DFT results

BaMg3SnN4 [Cm] by PET-OMat-S (machine-learned potential) → arithmetic mean of the Voigt and Reuss shear moduli 60.06 GPa, Young's modulus (Voigt–Reuss–Hill average) 149.1 GPa, ν_VRH 0.241, isotropic aggregate V_P 6.125 km/s, aggregate shear-wave velocity V_S 3.576 km/s, elastic Debye temperature θ_D 477.5 K
tetragonal Na₂TlPSe₄ [I4̄2m, #121] by DFT (PBEsol) → arithmetic mean of the Voigt and Reuss shear moduli 5.18 GPa, Young's modulus (Voigt–Reuss–Hill average) 14.44 GPa, second-order elastic constant C11 44.90 GPa, second-order elastic constant C12 17.57 GPa, second-order elastic constant C13 14.04 GPa